Computed values

## GeZrSi2O8 [I-4m2]
DFT-PBEsol results
orientationally averaged effective hole mass (harmonic average): 1.978 m_e

## GeBiSbTe4, sheet
WC results
orientationally averaged effective hole mass (harmonic average): 0.432 m_e

## Na5Cl3I2 [C2/m], +1% biaxial strain in the (001) plane, other dimensions held
DFT-PBE results
remark: doubtful
orientationally averaged effective hole mass (harmonic average): 1.170 m_e

## W2Se3S [Cm, monoclinic], +3% biaxial strain in (100), no Poisson relaxation
PBE+D3(BJ) results
orientationally averaged effective hole mass (harmonic average): 0.701 m_e
strain energy E_s: 25.48 meV per atom
direction-averaged in-plane stress σ_ip (positive for tension): 6.739 GPa

## Al3As2Sb [Cm], +1% biaxial strain in the (001) plane
DFT-r2SCAN results
remark: doubtful
orientationally averaged effective hole mass (harmonic average): 0.265 m_e

## Sn2ZnGeO4 [Cm, monoclinic], under an applied pressure of 8 GPa
rev-vdW-DF2 results
remark: doubtful
orientationally averaged effective hole mass (harmonic average): 1.751 m_e

## Al4Ga2As3Sb3 [Cm, monoclinic], (100) in-plane biaxial strain of -1.5%
PBE+D3(BJ) results
remark: doubtful
orientationally averaged effective hole mass (harmonic average): 0.150 m_e

## gallium aluminum arsenide Ga2AlAs3 [P3m1, trigonal], (0001) in-plane biaxial strain of +2.4%
GLLB-SC results
orientationally averaged effective hole mass (harmonic average): 0.144 m_e

## Sc2InGaN4 [Pmm2], -0.5% biaxial strain in the (001) plane
DFT (LDA) results
remark: doubtful
orientationally averaged effective hole mass (harmonic average): 0.592 m_e

## CdZn3S4 [P3m1]
PW91 results
orientationally averaged effective hole mass (harmonic average): 0.479 m_e

## lead bismuth tantalum oxide Pb2BiTaO6 [Fm-3m, cubic]
DFT-PBE results
orientationally averaged effective hole mass (harmonic average): 0.337 m_e

## magnesium cadmium telluride MgCdTe2 [R3m, rhombohedral]
optB88-vdW results
orientationally averaged effective hole mass (harmonic average): 0.365 m_e

## Al2AsSb [R3m, rhombohedral], (0001) in-plane biaxial strain of +0.8%
DFT-PBE results
orientationally averaged effective hole mass (harmonic average): 0.168 m_e
strain energy E_s: 1.261 meV per atom
direction-averaged in-plane stress σ_ip (positive for tension): 0.961 GPa

## LaScAl2O6 [P4/mmm]
DFT (LDA) results
orientationally averaged effective hole mass (harmonic average): 0.819 m_e
Hill shear modulus: 135.0 GPa
Hill-averaged Young's modulus: 337.5 GPa
elastic stiffness coefficient c11: 393.4 GPa
elastic stiffness coefficient c12: 157.3 GPa

## scandium gallium nitride ScGaN2 [P3m1, trigonal]
SCAN results
orientationally averaged effective hole mass (harmonic average): 2.496 m_e

## Zn2SeTe [Pmn2_1, orthorhombic]
PBEsol+D3 results
orientationally averaged effective hole mass (harmonic average): 0.236 m_e
Hill shear modulus: 20.22 GPa
Hill-averaged Young's modulus: 54.34 GPa
ν (Hill average): 0.344
v_L (polycrystal): 3.899 km/s

## CuBO2 [P2_1/c, monoclinic]
DFT-r2SCAN results
orientationally averaged effective hole mass (harmonic average): 2.587 m_e

## InBi3S3Se3 [R3m, rhombohedral], +2% biaxial strain in (001), no Poisson relaxation
DFT (LDA) results
orientationally averaged effective hole mass (harmonic average): 0.844 m_e

## TaK2AsO6 [Fm-3m, cubic]
DFT-r2SCAN results
remark: doubtful
orientationally averaged effective hole mass (harmonic average): 1.352 m_e

## α-quartz GeO2 [P3_221, trigonal]
DFT-PBEsol results
remark: doubtful
orientationally averaged effective hole mass (harmonic average): 4.242 m_e

## ClF3 [Cmc2_1, orthorhombic]
DFT (LDA) results
orientationally averaged effective hole mass (harmonic average): 2.299 m_e

## K3Cl2Br [P-3m1, trigonal]
PBE+D3(BJ) results
orientationally averaged effective hole mass (harmonic average): 1.299 m_e

## GeSiC2 [P-6m2, hexagonal], -1% [0001] uniaxial strain
PBE+D3(BJ) results
orientationally averaged effective hole mass (harmonic average): 0.519 m_e

## Si2GeO6 [C222, orthorhombic], (010) in-plane biaxial strain of -1%
mBJ results
remark: doubtful
orientationally averaged effective hole mass (harmonic average): 3.711 m_e